First-principles data

Sc2Co2SnSi (Fmm2) was studied in PBE, where its enthalpy of formation equals -0.3 eV/atom.

Within LDA, the (11-20) surface of In3Ga2P2As3 (R3m) (8.2 Å film) (remark: doubtful: it includes the strain energy of another functional's geometry) is found to have a surface energy per unit area of 0.7 J/m^2.